FeLa2AgO6 [P2_1/c, No. 14] was studied in DFT-PBE, where its formation energy from the elements equals -2.15 eV atom⁻¹.
K2AgAuF8 [Fmmm] was studied in DFT-r2SCAN, where its formation energy from the elements equals -1.95 eV atom⁻¹.